Computed values

Compound, Space group, Functional, Calculated density [g/cm^3], E_coh per atom [eV/atom], Total density of states (TDOS) at EF [per eV per atom]
V3Sn, "Pm-3n, #223", DFT-r2SCAN, 7.10, 4.47, 0.18